Calculated properties

CsP4N7 in #62; r2SCAN meta-GGA; electron effective mass: 0.92 mₑ
smithite (AgAsS2); r2SCAN meta-GGA; electron effective mass: 1.60 mₑ
Sr2ZnO3 in #71; r2SCAN meta-GGA; electron effective mass: 0.55 mₑ
CsPbPuS3 in #11; r²SCAN+rVV10; electron effective mass: 9.90 mₑ
Rb3AgI2 in #139; r²SCAN+rVV10; electron effective mass: 0.55 mₑ
4H-silicon carbide; r2SCAN meta-GGA; electron effective mass: 0.36 mₑ [experiment: electron mass 0.4 m_e (4H, per valley with 3 valleys, used for Richardson constant on (0001))]
Sr2CuO2Br in #166; r2SCAN meta-GGA; electron effective mass: 1.00 mₑ
C8H8N6NiS2 in #14; r²SCAN+rVV10; electron effective mass: 15.00 mₑ
Sr3Fe2N4 in Pnna; r2SCAN meta-GGA; electron effective mass: 14.00 mₑ
Cs2MnSiSe4 in #70; r²SCAN+rVV10; electron effective mass: 1.70 mₑ
Rb2Pd4U6S17 in P4/mnc; r2SCAN meta-GGA; electron effective mass: 3.50 mₑ
Cs2YbBr2F2 in I4/mmm; r²SCAN+rVV10; electron effective mass: 0.37 mₑ
Rb3La3NpS8 in #166; r²SCAN+rVV10; electron effective mass: 5.40 mₑ
NiSn(SO4)2 in C2/m; r²SCAN+U; electron effective mass: 11.00 mₑ
In5Cl4F3 in #12; r²SCAN+rVV10; electron effective mass: 0.54 mₑ
IrClF4 in P21; r²SCAN+rVV10; electron effective mass: 22.00 mₑ